Simulation summary

With HSE06, we obtain for cubic MgLa$_{3}$N (space group Pm$\bar{3}$m) (remark: doubtful: the average over energy may be far from the value at the Fermi level itself, and can even change the other way) a density of electronic states g(E) within roughly 0.2 eV on either side of the Fermi level of 0.732 states/eV per atom.
Calculations on Y4Au3Cd (space group P4/mmm) with AM05 yield a density of electronic states g(E) within roughly 0.2 eV on either side of the Fermi level of 0.706 states/eV per atom.